First-principles data

Calculations on an yttrium substitutional on lanthanum in LaCu2 (P6/mmm) (1 of 12 replaced) with MACE-MPA-0 (machine-learned potential) yield a substitution energy of -0.03 eV.
With GLLB-SC, we obtain for a sheet of MoSeTe (P-3m1) (4 layers) a computed E_g (direct) of 1.494 eV.
Calculations on the (100) surface of rutile WO2 (P42/mnm) (12.5 Å film) with PBEsol yield a D(E) averaged from about 0.2 eV below to about 0.2 eV above E_F of 0.289 states/eV per atom.
Calculations on an antimony substitutional on zinc in defect chalcopyrite ZnGa2S4 (I-4) (1 of 5 replaced) with r²SCAN yield a substitution energy of 3.89 eV.